Simulation summary

We ran rev-vdW-DF2 on InAg (C2/m) and found that its electronic density of states near the Fermi level (within about 0.2 eV) is 0.326 states/eV per atom.
We ran DFT-PBE on substitutional Ti on the vanadium site in Mo$_3$VN$_4$ (P$\bar{3}$m1) (site fraction 1/4) and found that its electronic density of states near the Fermi level (within about 0.4 eV) is 0.433 states/eV per atom.